Computed values

With harmonic transition-state theory on r2SCAN+rVV10//rev-vdW-DF2, we obtain for the reaction SiH3Cl* → SiH3* + Cl* on Si-terminated IrSi(011) (axes b < a < c) precovered with 4.4 PF3 per nm² (cell cross-section 1.57 nm^2) (remark: the same calculation in rev-vdW-DF2 missed its lab check on clean surfaces' barriers; an adsorbed state may be short-lived; only an estimate, as no saddle converged) a base-10 logarithm of the per-site reverse rate constant in s⁻¹ at 300 °C and unit coverages of 2.1. Calculations on the surface reaction Al(CH3)2ClI* → Al(CH3)2I* + Cl* over θ-CuAl2(101) (Al/Cu termination) with harmonic transition-state theory on RPBE//rev-vdW-DF2 (remark: an adsorbate has partly split) yield a base-10 logarithm of the per-site reverse rate constant in s⁻¹ at 300 °C and unit coverages of 8.3. Calculations on SiClN(C(CH3)(NCH(CH3)2))(CH(CH3)2)(a) → SiN(C(CH3)(NCH(CH3)2))(CH(CH3)2)(a) + Cl(a) over NiSi(010) (Ni/Si-terminated, axes b < a < c) with harmonic transition-state theory on optB88-vdW//rev-vdW-DF2 (remark: the same calculation in rev-vdW-DF2 missed its lab check on barriers; the surface itself rearranges) yield a base-10 logarithm of the per-site reverse rate constant in s⁻¹ at 300 °C and unit coverages of 4.1. Calculations on HI* decomposition into H* and I* on the Si-terminated (112) surface of the tetragonal polymorph of MoSi2 precovered with 6.5 I atoms per nm² (cell cross-section 1.24 nm^2) with harmonic transition-state theory on optB88-vdW//rev-vdW-DF2 (remark: the same calculation in rev-vdW-DF2 missed its lab check on clean surfaces' barriers; the surface itself rearranges; the layer rearranges into a lower form than its reference; the layer rearranges into a higher form than its reference, and a lower one may exist; the layer has a lower arrangement that the search missed) yield a base-10 logarithm of the per-site reverse rate constant in s⁻¹ at 300 °C and unit coverages of 7.2. Calculations on SiH3Cl(ads) → SiH3(ads) + Cl(ads) on RhSi(011) (MnP structure, b < a < c), Si termination, Si precoverage 12.6 nm⁻² (cell cross-section 1.58 nm^2) with harmonic transition-state theory on rev-vdW-DF2 (remark: this method missed its lab check on clean surfaces' barriers; the surface itself rearranges; the search may have missed a lower arrangement of the layer) yield a base-10 logarithm of the per-site reverse rate constant in s⁻¹ at 300 °C and unit coverages of 0.4. With harmonic transition-state theory on optB88-vdW//rev-vdW-DF2, we obtain for the reaction ZrBr* + H* → Zr* + HBr* on Al-terminated D023-ZrAl3(110) (remark: the same calculation in rev-vdW-DF2 missed its lab check on barriers) a base-10 logarithm of the per-site reverse rate constant in s⁻¹ at 300 °C and unit coverages of 12.7. Calculations on Rh(acac)3* → Rh(CH3C(O)CHC(CH2)O)(acac)2* + H* on B-modified Rh(111) (B coverage 23.5 nm⁻²) (1.57 nm² cell, acac: acetylacetonate) with harmonic transition-state theory on rev-vdW-DF2 (remark: this method missed its lab check on clean surfaces' barriers; the surface itself rearranges; the layer rearranges into a lower form than its reference; the layer has a lower arrangement that the search missed; the search may have missed a lower arrangement of the layer) yield a base-10 logarithm of the per-site reverse rate constant in s⁻¹ at 300 °C and unit coverages of -19.7. With harmonic transition-state theory on RPBE//rev-vdW-DF2, we obtain for SiH3CH3* → CH3* + SiH3* on the (110) face of CsCl-type RuSi, Ru/Si-terminated, with an Si precoverage of 14.4 per nm² (cell cross-section 0.97 nm^2) (remark: the surface itself rearranges; the layer rearranges into a higher form than its reference, and a lower one may exist) a base-10 logarithm of the per-site reverse rate constant in s⁻¹ at 300 °C and unit coverages of -11.5. Calculations on the dissociation of adsorbed Al(CH3)3 into adsorbed Al(CH3)2 and CH3 on the Al/Sc-terminated Al3Sc(111) surface bearing 8.6 Cl atoms per nm² (cell cross-section 1.16 nm^2) with harmonic transition-state theory on rev-vdW-DF2 (remark: this method missed its lab check on clean surfaces' barriers; the layer rearranges into a higher form than its reference, and a lower one may exist) yield a base-10 logarithm of the per-site reverse rate constant in s⁻¹ at 300 °C and unit coverages of -1.6. With harmonic transition-state theory on optB88-vdW//rev-vdW-DF2, we obtain for dissociation of adsorbed O2 into 2 adsorbed O on Ir(111) precovered with 2.5 N,N'-dimethylacetamidinate per nm² (1.61 nm² cell, Me-amd: N,N'-dimethylacetamidinate) (remark: the same calculation in rev-vdW-DF2 missed its lab check on clean surfaces' barriers) a base-10 logarithm of the per-site reverse rate constant in s⁻¹ at 300 °C and unit coverages of -5.3. Calculations on the reaction [CH3][N]1[SiH]2[N]([CH3])[C]12[CH3]* → [CH3][N]1[Si]2[N]([CH3])[C]12[CH3]* + H* on Ni(111) with harmonic transition-state theory on r2SCAN+rVV10//rev-vdW-DF2 (remark: the same calculation in rev-vdW-DF2 missed its lab check on barriers; it probably has a faster way to split) yield a base-10 logarithm of the per-site reverse rate constant in s⁻¹ at 300 °C and unit coverages of 10.6 and a log10 of the reactive sticking probability at 300 °C of 0.0. Calculations on the reaction MoHCp(CO)* → MoH(Cp)* + CO* on Mo(110) with harmonic transition-state theory on RPBE//rev-vdW-DF2 (remark: an adsorbate's ring lies on the surface, and has nearly left its metal; only an estimate, as no saddle converged) yield a base-10 logarithm of the per-site reverse rate constant in s⁻¹ at 300 °C and unit coverages of 13.1.